Computed values

With DFT-r2SCAN, we obtain for LuBaNaF6 (space group P312, No. 149) an energy above competing phases of 73 meV/atom.
Calculations on Mg6Ti2SiC (space group P3m1) with DFT-r2SCAN yield a share of sunlight that a flat surface absorbs of 24 %, a plasmonic quality −ε1/ε2 at 532 nm of 1.44, a reflectance at 532 nm of 78 %, a transmittance of daylight through a film 10 nm thick of 19 % and a contrast of the reflectance between polarisations at 532 nm of 3 points.
With DFT-PBEsol, we obtain for Y5Sr2As4 (space group P-3m1, No. 164) a net magnetic moment of 0.00 μB/atom.
Calculations on CuRbO (space group Cmcm, No. 63) with rev-vdW-DF2 yield a net magnetic moment of 0.00 μB/atom.
Calculations on ZrAsTe (space group P4/nmm, No. 129) with phonons alone in r2SCAN, at 300 K yield a mean free path of electrons at 300 K in r2SCAN of 11.3 nm.
With r2SCAN+rVV10, we obtain for niobium oxydibromide (space group C2, No. 5) a density of 4.88 g/cm³, an energy above competing phases of -40 meV/atom and a cohesive energy of 4.92 eV/atom.
With DFT-HSE06, we obtain for rhombohedral germanium monoselenide a computed band gap of 0.67 eV. Experimentally, GeSe (orthorhombic distorted rocksalt, Pnma) has a band gap of 1.1 eV.
Calculations on HgWO4 (space group P2/c) with the Wannier-Mott model (on r2SCAN's masses and permittivity) yield a radius of the exciton by the Wannier-Mott model of 4.0 Å and a binding energy of the exciton by the Wannier-Mott model of 0.325 eV.